First-principles data

Pa2BiCs3O9 [P-3m1, trigonal] by r2SCAN → electrons per atom (filled shells, Pa 6d) 1.7, band centre from the valence band top (filled shells, Pa 6d) -2.75 eV, electrons per atom (filled shells, Pa 5f) 1.5, band centre from the valence band top (filled shells, Pa 5f) -1.48 eV, electrons per atom (filled shells, O 2p) 4.8, band centre from the valence band top (filled shells, O 2p) -1.50 eV
InZn2Ba2 [Immm, orthorhombic] by r2SCAN → electrons per atom (filled shells, Ba 5p) 6.0, band centre from the Fermi level (filled shells, Ba 5p) -14.33 eV, electrons per atom (filled shells, Zn 3d) 10, band centre from the Fermi level (filled shells, Zn 3d) -7.45 eV, electrons per atom (filled shells, In 5s) 1.6, band centre from the Fermi level (filled shells, In 5s) -5.55 eV